La2Fe2O3S2 in I4/mmm by r²SCAN+rVV10 → volume 16.0 Å³/atom